First-principles data

monoclinic Ba5AcS6 (C2/m, #12)
functional: r²SCAN+rVV10
atomic volume: 31.6 Å³/atom

cubic ordered Ta0.5Nb0.5Cr2 (F-43m, #216)
functional: r²SCAN
imaginary part of the interband dielectric function at 3 eV: 20
imaginary part of the interband dielectric function at 5 eV: 15